Computed values

CdZn2S3 (Imm2)
functional: HSE06
volume: 22 Å3/atom

Ag2MgGeS4 (Pc), temperature: 300
functional: Boltzmann equation in r²SCAN
κ$_l$,avg (300 K, phonon BTE, r2SCAN): 0.58 W/m-K
lowest directional κ$_L$ at 300 K (r2SCAN, phonon BTE): 0.54 W/m-K
κ$_{ph}$ anisotropy ratio (max/min, 300 K, r2SCAN-BTE): 1.14
average phonon linewidth-to-frequency ratio at 300 K from the Boltzmann transport equation with r2SCAN: 5.16 %
wave-like tunneling fraction of the lattice thermal conductivity at 300 K from the Boltzmann transport equation with r2SCAN: 28.32 %